{"formula": "ordered Hf0.5Zr1.5Ga", "sg": "Fmm2", "case": "(111) surface plane, outermost layer Zr, subsurface Ga and Hf", "xc": "r2SCAN", "electron work function [eV]": 3.6}
{"formula": "cubic diamond (carbon)", "case": "substitutional Se", "xc": "HSE06", "emission linewidth at 300 K for hole capture by the +1 charge state [eV]": 0.61}
{"formula": "Ga4SiO8", "sg": "C2/m", "case": "O interstitial", "xc": "r2SCAN with HSE06 band edges", "unpaired electron count at charge +1": 1, "unpaired electron count at charge 0": 0.00, "unpaired electron count at charge -2": 0.00}
{"formula": "alpha-silver antimony sulfide", "sg": "C2/c", "case": "substitutional Eu on the Ag site, site 4e at 0 0.49 0.25, in the growth that favours it most", "xc": "r2SCAN with HSE06 band edges", "remark": "further charges may be stable", "formation energy at the VBM for charge state +1 [eV]": -0.25, "formation energy at the VBM for charge state 0 [eV]": 1.47}
{"formula": "barium trimolybdate", "sg": "P21/c", "case": "substitutional Y on the Ba site", "xc": "r2SCAN with HSE06 band edges", "remark": "further charges may be stable", "unpaired electron count at charge +1": 0.00, "unpaired electron count at charge 0": 1}
{"formula": "KBOF2", "sg": "P21/c", "case": "H interstitial", "xc": "r2SCAN with HSE06 band edges", "(+1/-1) charge transition level above the VBM [eV]": 4.69, "(+1/-1) charge transition level below the CBM [eV]": 3.42}
{"formula": "Ca1.25Y0.75Ru2O7", "sg": "Fd-3m", "case": "statistically disordered mixed crystal", "xc": "r2SCAN", "mixing energy [meV atom⁻¹]": -25.9, "alloy interaction parameter [eV per shared site]": -0.608, "net spin magnetic moment per atom [μB per atom]": 0.00, "ρ_calc [g/cm3]": 5.43, "departure of the cell volume from Vegard's law (positive if larger) [%]": 0.0}
{"formula": "BiCuP2Se6", "sg": "R-3", "xc": "r2SCAN+rVV10", "E_exfol [meV Å⁻²]": 17.6, "exfoliation energy [meV atom⁻¹]": 66, "vacuum potential jump across the isolated layer [eV]": 0.29}
{"formula": "Ca6SnO8", "sg": "Fm-3m", "xc": "r2SCAN", "energy above hull (E_hull) [meV atom⁻¹]": 14, "energy of cohesion [eV per atom]": 5.54, "ρ_calc [g/cm3]": 3.75, "energy of formation including the spin-orbit interaction [eV per atom]": -2.976}
{"formula": "Ti4NiIr3", "sg": "I4/mmm", "case": "(101) surface plane, outermost layer a half-occupied layer of Ni, subsurface Ti", "xc": "r2SCAN", "electron work function [eV]": 3.9}
{"formula": "beta-manganese dioxide", "case": "(100) surface plane, outermost layer O, subsurface Mn, from the bulk band edges", "observed": "MnO2 (β, P42/mnm): electron affinity = 5.29 eV (pyrolytic, high vacuum after heat treatment)", "xc": "r2SCAN+U", "EA [eV]": 7.0}
{"formula": "zinc-blende silicon carbide", "case": "H interstitial paired with a C vacancy", "xc": "HSE06", "pairing energy (V_C•• + H_i′ -> (V_C-H_i)•, positive if bound) [eV]": 2.47, "pairing energy (V_C• + H_i′ -> (V_C-H_i)×, positive if bound) [eV]": 2.17}
{"formula": "cubic scandium oxide", "sg": "Ia-3", "case": "substitutional F on the O site", "xc": "PBE0", "(+1/0) charge transition level above the VBM [eV]": 5.67, "acceptor ionization energy (0/-1) [eV]": 5.77}
{"formula": "Nb9O21(PO4)", "sg": "I-4", "case": "(100) surface plane, outermost layer a half-occupied layer of O, subsurface NbO2, from the bulk band edges", "xc": "HSE06", "E_vac − E_VBM [eV]": 8.4}
{"formula": "ordered CdTe0.25Se0.75", "sg": "Pmm2", "case": "(001) surface plane, outermost layer a half-occupied layer of Cd, subsurface 2 Se, from the bulk band edges", "xc": "r2SCAN+rVV10", "E_vac − E_VBM [eV]": 5.5}
{"formula": "Zr2Cr3Mn", "sg": "C2/m", "case": "(110) surface plane, outermost layer Zr, subsurface Cr", "xc": "r2SCAN", "electron work function [eV]": 4.0}